Simulation summary

DFT-PBEsol gives Si3CO8 (C2) a hole effective mass (harmonic mean over directions) of 2.240 m_0, an arithmetic mean of the Voigt and Reuss shear moduli of 49.63 GPa, a Young's modulus E in the Hill approximation of 99.05 GPa, a maximum phonon frequency at Γ (simulation cell) of 1172 cm⁻¹, an enthalpy of mixing ΔH_mix from the P41212 end members SiO2 and CO2 of 33.48 meV/atom and a polycrystalline Poisson's ratio ν (Hill average) of -0.002.